| Formula | Symmetry | Case | Functional | Remark | Result |
|---|---|---|---|---|---|
| trigonal YSiTe₃ | P3̄1m | - | RS-DDH | - | theoretical smallest direct gap 1.637 eV |
| trigonal TiWS₂Se₂ | P3̄m1 | - | GFN1-xTB (tight binding) | doubtful: it relaxed to a cell whose proportions differ from the given one's by over 8% | volume 17.6 Å³ per atom |
| tetragonal Sc₅Ag₄Al | P4/mmm | biaxially strained by +1.5% in the (100) plane | PBEsol | - | volume 19.5 Å³ per atom |
| W2Al3C5 | R-3m | - | PBEsol | - | formation energy 0.24 eV per atom |
| orthorhombic Ir₃Ni₄ | Imm2 | - | PBEsol | - | volume 12.1 Å³ per atom |
| Cs3Na3P2 | P3m1 | - | r2SCAN | doubtful: the gap is so narrow that the bands may be inverted | hole mass (harmonic mean over directions) 3.596 m_e |
| tetragonal Mg₂Ti₂Ir₂InAl | P4̄m2 | biaxially strained by -1% in the (001) plane | HSE06 | - | lattice constant a 4.389 Å; lattice constant c 6.451 Å; density 8.961 g/cm³; mean distance to the nearest neighbour 2.693 Å; shortest distance from Ti to its first shell of neighbours 2.663 Å; longest distance from Ti to its first shell of neighbours 3.226 Å |
| trigonal Sn₄GeSi₇ | P3m1 | - | LAK | - | theoretical band gap 0.00 eV |
| tetragonal Y₂Au₅P₂ | P4/mmm | - | PBEsol | - | lowest optical phonon at the zone centre (negative if imaginary) 25.17 cm⁻¹ |
| In5AlAs4Sb2 | Pmm2 | - | PET-OMat-S (machine-learned potential) | - | formation energy -0.20 eV per atom |
| orthorhombic FePd₃Cu | Cmcm | - | MACE-MPA-0 (machine-learned potential) | - | shear modulus (Hill average) 61.58 GPa; Young's modulus (Hill average) 164.0 GPa; Poisson's ratio (Hill average) 0.332; longitudinal speed of sound in a polycrystal 4.881 km/s; transverse speed of sound in a polycrystal 2.450 km/s; elastic Debye temperature 337.8 K |
| BeTiIrAl | F-43m | - | mBJ+SOC | - | hole mass (harmonic mean over directions) 0.692 m_e |
| Ta2Si5C7 | R3m | - | r2SCAN | - | density of states within about 0.4 eV of the Fermi level 0.209 states/eV per atom |
| rhombohedral HgIn₄P₄Se | R3m | using the HgIn₄P₄S cell parameters | r2SCAN | - | theoretical smallest direct gap 0.765 eV |
| trigonal CsCdBiBr₆ | P312 | - | PBEsol | - | formation energy -1.17 eV per atom |
| tetragonal Lu₃Co₂Zn | P4/mmm | - | PET-OMat-S (machine-learned potential) | without LO-TO splitting | highest zone-center phonon frequency 162 cm⁻¹ |
| rhombohedral BaCoZnAl | R3m | - | SevenNet-0 (machine-learned potential) | - | shear modulus (Hill average) 19.99 GPa; Young's modulus (Hill average) 52.74 GPa; elastic constant C11 89.80 GPa; elastic constant C12 35.76 GPa; elastic constant C13 32.10 GPa; elastic constant C33 65.04 GPa |
| monoclinic C₃H₈ClNO₄ | P2₁/c | pressurized to 4 GPa | r²SCAN+D3(BJ)-ATM | doubtful | hole mass (harmonic mean over directions) 3.511 m_e |
| triclinic C₁₂H₈Br₂CuN₄ | P1̄ | - | vdW-DF-cx | doubtful: the run may have ended in a false, metastable or unconverged electronic or spin state | net magnetic moment 0.00 μB per atom |
| monoclinic Cu₂Li₂MoO₄ | C2/m | - | N12 | doubtful: it includes the strain energy of another functional's geometry | formation energy -1.17 eV per atom |
| tetragonal Sc₂HfIn | P4/mmm | - | PET-OMat-S (machine-learned potential) | - | lowest optical phonon at the zone centre (negative if imaginary) 91.78 cm⁻¹ |
| hexagonal Hg₃S₂Te | P6₃mc | - | SevenNet-0 (machine-learned potential) | - | volume 30.2 Å³ per atom |
| CCl2OS | P21/c | - | SevenNet-l3i5+D3(BJ) (machine-learned potential) | doubtful: it relaxed to a cell whose proportions differ from the given one's by over 8% | bulk modulus 6 GPa |
| Rb2SBr4 | I4/mmm | - | G0W0+BSE | - | binding energy of the lowest direct exciton 2.027 eV; energy of the lowest bright exciton 3.496 eV |